Task: estimate the HSE06 on r2SCAN+rVV10 geometries result for antipolar orthorhombic (Pbca) HfO2 with Ba on 3.12% of the cation sites and compensating vacancies on 1.56% of the O sites (clamped to the polar phase's (001) plane at 0% biaxial strain, in its own lowest orientation, one quasi-random Hf31BaO63 cell) (remark: not checked against measurements).
Answer: highest occupied electronic level measured from that of the polar Pca2_1 film, with energies lined up at the anions -0.08 eV and conduction band minimum relative to that of the polar Pca21 film (aligned at the anions) 0.16 eV

Task: estimate the PBEsol + Landauer transport result for the bcc Ta(110) / Si-terminated fluorite CoSi2(111) junction (lower crystal first, 8:5 ratio of surface cells, max. strain 0.8%, 25° between close-packed directions of adjacent crystals) (remark: the same calculation in r2SCAN missed its lab check on sharp joins of pure metals; an idealized interface).
Answer: RA product 1.35 fΩ m², electron reflection coefficient R (mean), bottom Ta side incidence 74.3 %, mean reflection probability, electrons incident from upper CoSi₂ 46.4 % and areal Landauer conductance 0.4481 ×10¹⁵ S/m²

Task: estimate the rev-vdW-DF2//r2SCAN+rVV10 result for the etch step *ReCl2 + *Cl → ReCl3(g) (the Re is an adatom, and takes Cl from the terrace) on Re(0001) with 1.0 Cl per nm² on its terrace (1.05 nm² cell) (remark: not checked against measurements; a higher saddle may lie on the way; the open-shell product is less sure).
Answer: overall energy barrier, desorption included (largest energy rise from any state to any later state) 6.44 eV

Q: What does harmonic transition-state theory on r2SCAN+rVV10//rev-vdW-DF2 give for the dissociation of SiH₃N(C(CH₃)(NCH₃))(CH₃)* into Me-amd* and SiH₃* on Ru(101̄1) (Me-amd: N,N'-dimethylacetamidinate) (remark: the same calculation in rev-vdW-DF2 missed its lab check on barriers; it probably has a faster way to split; only an estimate, as no saddle converged; a reactant or product has no intact minimum)?
A: The log10 of the reverse rate coefficient in s⁻¹ per surface site at 300 °C, for unit coverages of the reacting species is -26.8.

Q: What does RPBE on rescaled r2SCAN geometries give for N migration by the interstitial mechanism in IrSi [Pnma] (remark: not checked against measurements; reaching this path from the most stable site may cost more)?
A: The migration barrier for 3D diffusion without ZPE correction is 1.41 eV and the activation energy for three-dimensional migration including r2SCAN zero-point energy is 1.37 eV.

Q: What does r2SCAN meta-GGA give for 6.25% Ce-substituted polar orthorhombic ZrO₂ (Pca21) with layer-by-layer dopant filling of adjacent cation planes normal to b (σ = 0, Zr₃₀Ce₂O₆₄ simulation cell, monodomain, direction 1 = longest axis, direction 3 = +P defined from the fluorite structure) (remark: not checked against measurements)?
A: The piezoelectric tensor component d33 is -2.5 pm/V, the piezoelectric tensor component d31 is -3.7 pm/V, the piezoelectric tensor component d32 is -3.0 pm/V, the piezoelectric tensor component d15 is -3.4 pm/V, the piezoelectric tensor component d24 is 8.8 pm/V and the piezoelectric strain coefficient d33,f of a laterally clamped film, along c is -4.51 pm/V.

Task: estimate the r2SCAN+rVV10 result for the etch step (*O)Si(CH3)3 + FNO(g) → (*O)SiF(CH3)2 + CH3(NO)(g) (FNO replacing CH3) on SiO₂(101) (α-cristobalite) with a trimethylsilyl (TMS) coverage of 2.4 nm⁻², bound through O, and an OH coverage of 2.4 nm⁻² (1.63 nm² surface cell) (remark: not checked against measurements; a structure isn't fully relaxed).
Answer: ΔE_rxn (separated reactants → adsorbed products, before desorption) -2.25 eV

Q: What does transition-state theory on r2SCAN+rVV10 give for triethylaluminium adsorbed on a full inhibitor layer of (dimethylamino)trimethylsilane (bound by SiMe3(NMe2) → SiC5H14N* + ½ H2; 2.0 per nm²), less one molecule per cell, on clean (110) surface of molybdenum (1.54 nm² supercell, gas pressure 10 Pa) (remark: not checked against measurements; with estimated vibrations)?
A: The lg θ_eq for molecular adsorption at 250 °C, with no reactions considered is 0.0.

Task: estimate the ωB97M-V//r2SCAN+rVV10 with a CCSD(T) cluster correction result for the reaction BCl3(g) + H* → BCl2* + HCl(g) (exchange with a surface group; the two bonds swap partners) at a surface Si atom on H-covered Si(001)-2×1 (2.36 nm² surface cell) (remark: not checked against measurements).
Answer: adsorption energy before reaction, E(adsorbed) − E(separated) -0.31 eV, reaction energy from separated reactants to separated products 0.49 eV, ΔE_rxn from the separated reactants to the adsorbed products, prior to desorption 0.31 eV and desorption energy of the volatile product 0.18 eV

Q: What does binary-encounter-Bethe (BEB) theory on Hartree-Fock orbitals with an ωB97M-V threshold give for gaseous Hf(OMe)4(CO) (name: carbonyltetramethoxohafnium) (remark: not checked against measurements; Hartree-Fock's electronic state may differ from DFT's)?
A: The total ionisation cross section σ_ion for 10 eV electrons is 0.138 Å², the total ionisation cross section σ_ion for 12 eV electrons is 0.810 Å², the total ionisation cross section σ_ion for 15 eV electrons is 2.65 Å², the total ionisation cross section σ_ion for 20 eV electrons is 6.94 Å², the total ionisation cross section σ_ion for 30 eV electrons is 14.5 Å² and the total ionisation cross section σ_ion for 50 eV electrons is 21.5 Å².

Q: What does r2SCAN on HSE06 geometries give for Cl replacing O in monoclinic ZrO₂ [P2₁/c, monoclinic] (S = 1/2 center of charge +2 and roughly C1 symmetry, on the O site coordinated by 3 Zr at 2.09 Å on average) (remark: this charge is never the stable one)?
A: The N↑ − N↓ summed over all Cl atoms is 0.17 electrons, the N↑ − N↓ summed over all O atoms is 0.86 electrons and the N↑ − N↓ summed over all Zr atoms is -0.03 electrons.

Q: What does PBEsol on r2SCAN+rVV10 geometries give for anatase TiO2 with 1 Sn for Ti in 8 formula units ((101) film at +2% biaxial strain, space group Cm, the ideal anatase cell's axes) (remark: not checked against measurements)?
A: The mean Born dynamical charge of oxygen in the a direction is -3.13 e, the mean oxygen dynamical effective charge along the b axis is -2.97 e and the mean oxygen Born dynamical charge along c is -2.70 e.

Task: estimate the detailed balance with unit sticking on rev-vdW-DF2 result for Al(CH3CH(CH2)CH3)2(CH2CHCH2) adsorbed on Al/Co-terminated CoAl(110) (remark: this method missed its lab check on binding energies; a bond is so stretched that an adsorbate may be little more than its pieces; the program warned about an electronic state; some starts fell apart, so it may be short-lived).
Answer: log10(k_d/s⁻¹) for desorption at 200 °C -14.3, log10(k_d/s⁻¹) for desorption at 300 °C -8.4 and log10(k_d/s⁻¹) for desorption at 400 °C -4.3

Q: What does B2GP-PLYP-D3(BJ)//ωB97X-D3(BJ) give for the gas-phase electron-impact dissociative ionization e + TiO(OH) → TiO⁺ + OH + 2e (remark: not checked against measurements)?
A: The 0 K thermochemical threshold energy is 11.37 eV.

Task: estimate the DFT-LDA result for polar orthorhombic (Pca21) HfO2 with Zr on 50% of the cation sites, with the dopants filling adjacent cation planes in turn, normal to the polar phase's b axis (stress-free, Hf16Zr16O64 cell, single domain, axis 1 the long one and 3 along the polarization as counted from fluorite) (remark: not checked against measurements).
Answer: elastic stiffness constant C11 419 GPa, elastic stiffness constant C22 408 GPa, elastic stiffness constant C33 389 GPa, elastic stiffness constant C23 137 GPa, elastic stiffness constant C13 133 GPa and elastic stiffness constant C12 170 GPa

Task: estimate the r2SCAN+rVV10 result for a free-standing rock-salt (Fm-3m) MgO(100) slab with 8 cation layers (ε_∥ = -2% (biaxial), no surface passivation) (remark: not checked against measurements).
Answer: surface energy per unit area (mean of both faces, relative to the equally strained crystal) 1.19 J m⁻², energy relative to the bulk rock salt (Fm-3m) phase without strain 175.1 meV per cation, energy of the equally strained crystal that it was cut from relative to the bulk rock salt (Fm-3m) phase without strain 18.3 meV per cation and size of the vacuum-level shift from one face to the other 0.00 eV

Task: estimate the scalar-relativistic r2SCAN result for an isolated pair of neutral Zn and Hf atoms (lowest electronic state found, the interaction energy over the bare nuclei's repulsion) (remark: not checked against measurements; lacks spin-orbit coupling, which matters here).
Answer: screening function χ at an internuclear separation of 1 Å 0.00500, screening function χ at an internuclear separation of 1.1 Å 0.00346, screening function χ at an internuclear separation of 1.2 Å 0.00240, screening function χ at an internuclear separation of 1.3 Å 0.00168, screening function χ at an internuclear separation of 1.4 Å 0.00119 and screening function χ at an internuclear separation of 1.5 Å 0.000845

Task: estimate the scalar-relativistic ωB97M-V result for an isolated system of one neutral arsenic atom and one neutral krypton atom (most stable electronic state found, E = 0 for the dissociated atoms) (remark: not checked against measurements).
Answer: interatomic potential at 0.7 Å 602.1 eV, interatomic potential at 0.8 Å 358.2 eV, interatomic potential at 0.9 Å 226.6 eV, interatomic potential at 1 Å 149.6 eV, interatomic potential at 1.1 Å 100.9 eV and interatomic potential at 1.2 Å 68.56 eV

Task: estimate the transition-state theory on optB88-vdW//r2SCAN+rVV10 result for the reaction O-H* + MoO2Cl2 → O-MoO2Cl* + HCl at a full inhibitor layer of butanethiol (bound by BuSH + OH* → C4H9S* + H2O; 3.1 per nm²) on amorphous Ta₂O₅ with 4.7 OH/nm² (1.27 nm² supercell, gas pressure 10 Pa) (remark: not checked against measurements; one patch of a glass that a learned potential made; the slab has a lower form; with estimated vibrations).
Answer: log10 of the site-normalized net reaction rate in s⁻¹ at 250 °C, with competing channels neglected -1.3, log10 of the site-normalized net reaction rate in s⁻¹ at 400 °C, with competing channels neglected -1.4 and log10 of the site-normalized net reaction rate in s⁻¹ at 550 °C, with competing channels neglected -1.5

Q: What does rev-vdW-DF2 give for subsurface O interstitial at the Al-terminated θ-CuAl₂(001) surface (1.4 oxygen atoms per nm², in the most stable of the sites lying 2.15 to 5 Å under the surface)?
A: The max. host atom displacement is 0.22 angstrom and the host strain energy E_strain is 0.28 eV.

Q: What does transition-state theory on optB88-vdW//r2SCAN+rVV10 (no better than guessing on published processes) give for the initial uptake of tricarbonyl(trimethylenemethane)ruthenium after the inhibitor trimethoxy(propyl)silane (100 Pa; a full layer wherever it stays) on bare Pt(111) vs. a-SiO₂ (4.1 OH/nm²) (precursor pressure at the surface 10 Pa) (remark: r2SCAN+rVV10 missed its lab check on sticking probabilities; first steps on ideal surfaces, not a film's selectivity; one patch of a glass that a learned potential made; the limits are for a further step that takes 1 s or no time; the reference surface relaxed to a lower form; the slab has a lower form; this approach missed its lab check on selectivity; uptake on Pt(111) is rough)?
A: The lower bound on the base-10 logarithm of the uptake rate on Pt(111) relative to SiO₂ at 150 °C is -7.1 and the upper limit of log10 of the uptake rate on Pt(111) over that on SiO₂ at 150 °C is 4.2.

Task: estimate the PBE0-D3(BJ) result for gaseous Ga(NEtMe)3.
Answer: d_min(Ga-N), central atom to ligand 1.817 angstrom, longest Ga–N coordination distance at the Ga center 1.830 angstrom, intrinsic atomic orbital (IAO) charge of the central Ga atom 0.92 e and q(Ga) of the central atom from Bader analysis 1.67 e

Q: What does r2SCAN-D4//rev-vdW-DF2 give for solid Sr(C5Me5)2(thf)2 (molecular crystal, space group C2/c, 4 formula units per primitive cell) (remark: the same calculation in rev-vdW-DF2 missed its lab check on differences between like compounds)?
A: The static-lattice sublimation energy is 161.3 kJ mol⁻¹, the enthalpy of sublimation at 298 K, estimated as the static sublimation energy minus 2RT is 156.3 kJ mol⁻¹ and the dispersion component (D4) of the static energy of sublimation is 94.9 kJ mol⁻¹.

Q: What does r2SCAN+rVV10 give for CO on unpassivated NiSi(010) in Pnma notation (short axis = b) (intact molecule, surface coverage 0.89 nm^-2) (remark: the thin slab distorts; the surface is metastable, as it has a lower form)?
A: The shortest bond from adsorbate C to surface Ni is 1.79 angstrom and the maximum change in C–O bond length upon adsorption is 0.015 angstrom.